Sc3Ni4Ge2Si2 in Immm, neutral Si-on-Ge antisite, 33-atom cell, from the pure elements | PET-OMat-S (machine-learned potential) | formation energy: -0.11 eV
AgInBi in Immm, orthorhombic | PBEsol | lowest optical phonon at the zone centre (negative if imaginary): 22.30 cm⁻¹
BiAs3Se6 in P2_1/m, monoclinic, (010) surface plane, 3.8 Å film | HISS+SOC | computed band gap: 2.21 eV
Sc2Mn2Fe3CoC2 in Fmmm, orthorhombic | r2SCAN (remark: doubtful) | magnetic moment: 1.03 μB per atom
CaAuBi2 in P4/nmm, tetragonal, neutral Bi-on-Au antisite, 32-atom cell | BEEF-vdW | density of states within about 0.4 eV of the Fermi level: 0.522 states/eV per atom
YCuAl in P-62m | r2SCAN+rVV10 | density of states within about 0.4 eV of the Fermi level: 0.501 states/eV per atom
InAl3P2As2 in P1, triclinic | HSE06 | computed widest gap near the Fermi level: 1.666 eV | computed gap between filled and empty levels: 1.666 eV
Ba8ZnHg3O12 in P1 | PBEsol | electron effective mass: 0.55 electron masses
Ta5W6Mo in Immm, orthorhombic | HSE06 | density of states within about 0.4 eV of the Fermi level: 0.552 states/eV per atom
Ta4SnC2As in P-6m2, hexagonal | PBEsol | bulk modulus: 203 GPa
Ga2Te5 in I4/m, tetragonal, Te-site Nb (3-fold site), 1 in 20 | r2SCAN+rVV10 | net spin moment of the cell: 1 μB | largest spin moment on one atom: 0.674 μB
VPd5Au2 in I4/mmm, tetragonal | PBEsol (remark: doubtful: it relaxed to a cell whose proportions differ from the given one's by over 8%) | density of states within about 0.4 eV of the Fermi level: 0.894 states/eV per atom
LiGaMn2O6 in R3 | r2SCAN | lattice constant a: 4.892 Å | lattice constant c: 13.15 Å
Ta4WMo, slab cut parallel to the (110) plane, about 9 Å thick, with Ti for the outermost W | HSE06 | density of states within about 0.2 eV of the Fermi level: 0.774 states/eV per atom
Hf4SnC2Bi in P-6m2, hexagonal, Sn-site Ga, 1 in 4 | r2SCAN+SOC (remark: doubtful) | substitution energy: -0.07 eV
MgMnO2 in C2/m, monoclinic, neutral Li at an interstitial site, 32-atom cell | r2SCAN (remark: doubtful: the moment doesn't fit the electron count, so bands are partly filled on this k-mesh) | net spin moment of the cell: 0.806 μB | largest spin moment on one atom: 4.342 μB
Cu2HgSnS2Te2 in C2, monoclinic, Cu-site Mg, 1 in 8 | HSE06 | density of states within about 0.4 eV of the Fermi level: 0.175 states/eV per atom
YLu2Sc3Pd6 in Immm, orthorhombic | PBEsol | density of states within about 0.4 eV of the Fermi level: 0.661 states/eV per atom | highest zone-centre vibration of the computed cell: 221.5 cm⁻¹ | energy of mixing from YScPd2 and LuScPd2 in the Fm-3m structure: 0.472 meV/atom
Ti5Ga11 in P4mm, tetragonal, Ti-site Nb (site 5 of 5), 20% Nb | LDA | density of states within about 0.4 eV of the Fermi level: 0.424 states/eV per atom
MgB7 in C2/m, monoclinic, Mg-site Sn (12-fold site), 1 in 8 | MACE-MPA-0 (machine-learned potential) | substitution energy: 4.17 eV
Ba2SrV2O8 in R-3m, rhombohedral | HSE06 | formation energy: -3.00 eV per atom
RuTlTeO6 in P312, trigonal | PBEsol (remark: without LO-TO splitting) | highest zone-center phonon: 598 cm⁻¹
Ti3Sn in Pm-3m, Ta substituting for Sn, 1 in 8 | LDA (remark: doubtful: it includes the strain energy of another functional's geometry) | substitution energy: 1.20 eV
Mg2SiGeP2As2 in C2, monoclinic | r2SCAN | formation energy: -0.42 eV per atom
HfTaSSe3 in P3m1, trigonal | HSEsol | density of states within about 0.4 eV of the Fermi level: 0.290 states/eV per atom
Cs2MgZnAg2S4 in C222 | DD-RSH-CAM | computed band gap: 4.00 eV
Zn2SnGeAs4 in I-4, tetragonal, Sn-site Pb, 1 in 5 | HSE06 | substitution energy: 0.67 eV
BiPO4 in Cmcm, orthorhombic, (100) surface plane, 10.5 Å film | HSE06 | surface energy: 0.45 J/m²
Ti6N2O in P-31m, trigonal, (10-10) surface plane, 13.4 Å film | HSE06 | density of states within about 0.2 eV of the Fermi level: 0.368 states/eV per atom
IrNi5 in P-62m, hexagonal, (10-10) surface plane, 3.8 Å film | PBEsol | surface energy: 2.53 J/m²
InGaCrAlO6 in R3, rhombohedral | SevenNet-l3i5 (machine-learned potential) | shear modulus (Hill average): 89.76 GPa | Young's modulus (Hill average): 232.8 GPa | elastic constant C11: 339.9 GPa | elastic constant C12: 157.8 GPa | elastic constant C13: 116.1 GPa | elastic constant C33: 277.5 GPa
Mg2Al2S3Te2 in P-3m1, trigonal | PET-MAD-S 1.6+D3(BJ) (machine-learned potential) | shear modulus (Hill average): 20.71 GPa | Young's modulus (Hill average): 52.42 GPa | elastic constant C11: 90.75 GPa | elastic constant C12: 29.68 GPa | elastic constant C13: 12.96 GPa | elastic constant C33: 56.64 GPa